Cs2 F6 Hg1 Os1 (C2/m) was studied in DFT-r2SCAN, where its nearest-neighbour bond length d(Os–F) equals 1.92 Å, its nearest-neighbour bond length d(Cs–F) equals 2.98 Å and its nearest-neighbour bond length d(Hg–F) equals 3.13 Å.
Ba2 Rh1 Zn4 (I4/mmm) was studied in DFT-r2SCAN, where its Ba-site Vzz equals -3.73 ×10²¹ V/m², its EFG asymmetry parameter η at the Ba site equals 0.00, its Ba NQCC (absolute value) equals 21.3 MHz, its frequency of the uppermost Ba NQR line equals 10.6 MHz, its Rh-site Vzz equals 9.39 ×10²¹ V/m² and its EFG asymmetry parameter η at the Rh site equals 0.00.
Ir1 Pd1 Sr6 (C2/m) was studied in r2SCAN+rVV10, where its R at λ = 450 nm equals 39 %, its R at λ = 550 nm equals 55 %, its R at λ = 633 nm equals 55 % and its R at λ = 650 nm equals 55 %.
F5 H2 Tl2 (P-1) was studied in DFT-r2SCAN, where its effective mass of holes in a direction inclined at 24° to [011] equals 2.7 m0, its m* of holes at 23° from the a-axis equals 7.5 m0 and its effective mass of holes in a direction inclined at 19° to [11−1] equals 11 m0.
As2 O11 Te3 (P-1) was studied in r2SCAN+rVV10, where its electron m* at 17° relative to the a axis equals 0.55 m0, its electron effective mass along an axis tilted 23 degrees from [1−10] equals 1.4 m0 and its electron effective mass at 19° from the normal to the ab plane equals 3.3 m0.
As1 Bi2 S1 Sr6 (P2_1/c) was studied in r2SCAN+rVV10, where its Bi-site Vzz equals -14.9 ×10²¹ V/m², its EFG asymmetry parameter η at the Bi site equals 0.54, its Bi NQCC (absolute value) equals 152 MHz, its frequency of the uppermost Bi NQR line equals 24.7 MHz, its As-site Vzz equals -5.36 ×10²¹ V/m² and its EFG asymmetry parameter η at the As site equals 0.83.
Br18 Cs1 Er1 Ta6 (P-31c) was studied in r2SCAN+rVV10, where its ab-plane effective electron mass equals 7.7 m0 and its me*[001] equals 3.1 m0.
BaHgSbH (P3m1) was studied in r2SCAN + spin-orbit coupling, where its SOC-corrected r2SCAN band gap equals 0.07 eV.